Experimentally, PbTe (rocksalt, Fm-3m) has a smallest direct gap of 0.32 eV (300 K).
Task: estimate the B3PW91 result for PbTe (P63/mmc) (remark: doubtful: the gap is so narrow that the bands may be crossed or inverted).
Answer: calculated direct gap Eg,dir 0.052 eV